gaseous SeH(CF3), name: hydrido(trifluoromethyl)selenium by PBE0-D3(BJ)//ωB97X-D3(BJ) (remark: not checked against measurements) => adiabatic ionisation potential (AIP) 9.87 eV, EA_ad 0.25 eV, VDE of the anion 2.11 eV
gaseous CHBr3, name: tribromomethane by ωB97M-V//ωB97X-D3(BJ) (remark: not checked against measurements) => adiabatic ionization energy (AIE) including structural rearrangement of the cation 10.11 eV, EA_ad 1.04 eV
gaseous (CH3)2CNH by ωB97M-V//ωB97X-D3(BJ) (remark: not checked against measurements) => adiabatic ionisation potential (AIP) 9.02 eV
gaseous HfCl3(PH3), name: trichloro(phosphine)hafnium by ωB97M-V//ωB97X-D3(BJ) (remark: not checked against measurements) => adiabatic ionisation potential (AIP) 6.14 eV
gaseous GeH2I2, name: diiodogermane by B2GP-PLYP-D3(BJ)//ωB97X-D3(BJ) (remark: not checked against measurements) => adiabatic ionization energy (AIE) including structural rearrangement of the cation 9.10 eV, EA_ad 1.50 eV
gaseous AlF2(OMe2), name: (dimethyl ether)difluoroaluminium by ωB97M-V//ωB97X-D3(BJ) (remark: not checked against measurements) => adiabatic ionisation potential (AIP) 5.89 eV
gaseous COBr, name: bromooxocarbon by PBE0-D3(BJ)//ωB97X-D3(BJ) => adiabatic ionisation potential (AIP) 8.36 eV
gaseous MeNO2, name: nitromethane by r²SCAN-D4//ωB97X-D3(BJ) => adiabatic ionisation potential (AIP) 10.86 eV
gaseous GeCl3(OtBu), name: (tert-butoxy)trichlorogermane by ωB97M-V//ωB97X-D3(BJ) (remark: not checked against measurements; the ion is at best metastable) => adiabatic ionisation potential (AIP) 9.67 eV
gaseous BCl2(NSi2H6), name: dichloro(disilylamino)borane by PBE0-D3(BJ)//ωB97X-D3(BJ) (remark: not checked against measurements) => adiabatic ionisation potential (AIP) 9.54 eV
gaseous SeCl(NEtMe), name: chloro(ethylmethylamido)selenium by r²SCAN-D4//ωB97X-D3(BJ) (remark: not checked against measurements; the ion is at best metastable) => adiabatic ionisation potential (AIP) 7.84 eV
gaseous AlCl3(AsH3), name: (arsine)trichloroaluminium by PBE0-D3(BJ)//ωB97X-D3(BJ) (remark: not checked against measurements; DFT may falsely share the charge between the ion's pieces) => adiabatic IP (cation fragments into a weakly bound complex) 9.70 eV
gaseous BHI2, name: diiodoborane by ωB97M-V//ωB97X-D3(BJ) (remark: not checked against measurements) => adiabatic ionization energy (AIE) including structural rearrangement of the cation 9.44 eV, EA_v 0.64 eV, EA_ad 0.93 eV, VDE of the anion 1.66 eV
gaseous GaBr2(C2H4), name: dibromo(ethylene)gallium by ωB97M-V//ωB97X-D3(BJ) (remark: not checked against measurements) => adiabatic ionisation potential (AIP) 6.91 eV
gaseous ZrClBr, name: bromochlorozirconium by r²SCAN-D4//ωB97X-D3(BJ) (remark: not checked against measurements) => adiabatic ionisation potential (AIP) 7.15 eV, EA_v 1.26 eV
gaseous CHF2, name: difluoromethyl radical by CCSD(T)//ωB97X-D3(BJ) => adiabatic ionisation potential (AIP) 8.67 eV, EA_ad 0.71 eV